| formula | case | theory | remark | result |
|---|---|---|---|---|
| clean W(110) | ordered monolayer of the phosphonic acid C8H19O3P (R-PO(OH)2 → RPO3* + H2, R = octyl), 3.54 molecules/nm², 1 per cell | rev-vdW-DF2 | this kind of calculation missed its lab check; such changes were mostly too negative | change in work function on coating -1.63 eV |
| bare Cu(111) | ordered monolayer of the alcohol C4H10O (R-OH → RO* + ½ H2, R = butyl), 3.64 molecules per nm², 1 per cell | BEEF-vdW on rev-vdW-DF2 geometries | this kind of calculation missed its lab check; such changes were mostly too negative | change in work function on coating -1.36 eV |
| bare Cu2O(111) | ordered monolayer of the carboxylic acid C13H26O2 (R-COOH → RCOO* + H*, R = dodecyl, H* on a surface anion), 4.84 molecules per nm², 3 per cell | rev-vdW-DF2 | this kind of calculation missed its lab check; such changes were mostly too negative; a non-stoichiometric surface may be more stable; not every molecule is bonded to the surface; protons moved, so the layer isn't quite the equation's product; includes a rearrangement of the surface | change in work function on coating (the step in the vacuum level, with no band bending) -1.54 eV |
| clean monoclinic ZrO₂(1̄11) | ordered monolayer of the thiol C6H6S (R-SH → RS* + H*, R = phenyl, H* on a surface anion), 4.51 molecules/nm², 2 per cell | BEEF-vdW on rev-vdW-DF2 geometries | this kind of calculation missed its lab check; such changes were mostly too negative; protons moved, so the layer isn't quite the equation's product | change in work function on coating (the step in the vacuum level, with no band bending) -0.92 eV |
| clean α-Al₂O₃(0001) surface | ordered monolayer of the sulfonic acid C4H10O3S (R-SO3H → RSO3* + H*, R = butyl, H* on a surface anion), 5.11 molecules/nm², 1 per cell | r2SCAN+rVV10 on rev-vdW-DF2 geometries | this kind of calculation missed its lab check; such changes were mostly too negative | change in work function on coating (the step in the vacuum level, with no band bending) -1.99 eV |
| clean (101) facet of anatase-phase TiO₂ | ordered monolayer of the amine C12H27N (R-NH2 → RNH2*, R = dodecyl), 5.17 molecules/nm², 2 per cell | BEEF-vdW on rev-vdW-DF2 geometries | this kind of calculation missed its lab check; such changes were mostly too negative | change in work function on coating (the step in the vacuum level, with no band bending) -2.87 eV |
| clean monoclinic HfO₂(1̄11) | ordered monolayer of the amine C10H6F17N (R-NH2 → RNH2*, R = 1H,1H,2H,2H-perfluorodecyl), 2.29 molecules/nm², 1 per cell | r2SCAN+rVV10 on rev-vdW-DF2 geometries | this kind of calculation missed its lab check; such changes were mostly too negative | change in work function on coating (the step in the vacuum level, with no band bending) -0.65 eV |
| clean Mo(110) | ordered monolayer of the amine C4H11N (R-NH2 → RNH2*, R = butyl), 3.58 molecules/nm², 1 per cell | optB88-vdW on rev-vdW-DF2 geometries | this kind of calculation missed its lab check; such changes were mostly too negative; noisy by about 0.05 eV | change in work function on coating -2.36 eV |
| clean Ru(0001) | ordered monolayer of the thiol C6H6S (R-SH → RS* + ½ H2, R = phenyl), 3.97 molecules/nm², 2 per cell | optB88-vdW on rev-vdW-DF2 geometries | this kind of calculation missed its lab check; such changes were mostly too negative; noisy by about 0.05 eV | change in work function on coating -2.07 eV |
| clean Au(111) | ordered monolayer of the thiol C4H10S (R-SH → RS* + ½ H2, R = butyl), 4.58 molecules/nm², 1 per cell | rev-vdW-DF2 | this kind of calculation missed its lab check; without the metal adatoms that real thiolates bind; such changes were mostly too negative; without the herringbone reconstruction | change in work function on coating -1.49 eV |
| bare TiN(100) | ordered monolayer of the phosphonic acid C10H6F17O3P (R-PO(OH)2 → RPO3* + H2, R = 1H,1H,2H,2H-perfluorodecyl), 3.2 molecules per nm², 2 per cell | r2SCAN+rVV10 on rev-vdW-DF2 geometries | this kind of calculation missed its lab check; such changes were mostly too negative | change in work function on coating 2.97 eV |
| H-terminated Ge(100)-(2×1) (one H per dimer atom) | ordered monolayer of the alkene C14H28 (Ge-H* + R-CH=CH2 → Ge-CH2CH2R*, R = dodecyl), 3.13 molecules/nm², 1 per cell | optB88-vdW on rev-vdW-DF2 geometries | this kind of calculation missed its lab check; such changes were mostly too negative | change in work function on coating (the step in the vacuum level, with no band bending) -0.69 eV |
| α-cristobalite SiO₂(101) surface with 4.9 single silanol groups per nm² | ordered monolayer of the aminosilane C16H34F3NSi (O-H* + R-SiMe2(NMe2) → O-SiMe2R* + HNMe2, R = 12,12,12-trifluorododecyl), 2.45 molecules/nm², 2 per cell | rev-vdW-DF2 | this kind of calculation missed its lab check; such changes were mostly too negative | change in work function on coating (the step in the vacuum level, with no band bending) -0.47 eV |
| H-terminated Si(100)-(2×1) (one H per dimer atom) | ordered monolayer of the alkene C13H26 (Si-H* + R-CH=CH2 → Si-CH2CH2R*, R = undecyl), 3.38 molecules/nm², 2 per cell | r2SCAN+rVV10 on rev-vdW-DF2 geometries | this kind of calculation missed its lab check; such changes were mostly too negative | change in work function on coating (the step in the vacuum level, with no band bending) -0.62 eV |
| clean Co(0001) | ordered monolayer of the phosphonic acid C8H19O3P (R-PO(OH)2 → RPO3H* + ½ H2, R = octyl), 3.81 molecules/nm², 1 per cell | r2SCAN+rVV10 on rev-vdW-DF2 geometries | this kind of calculation missed its lab check; such changes were mostly too negative | change in work function on coating -1.55 eV |
| bare monoclinic WO3(001) | ordered monolayer of the alcohol C10H5F17O (R-OH → RO* + H*, R = 1H,1H,2H,2H-perfluorodecyl, H* on a surface anion), 1.84 molecules per nm², 1 per cell | optB88-vdW on rev-vdW-DF2 geometries | this kind of calculation missed its lab check; such changes were mostly too negative; protons moved, so the layer isn't quite the equation's product | change in work function on coating (the step in the vacuum level, with no band bending) -0.43 eV |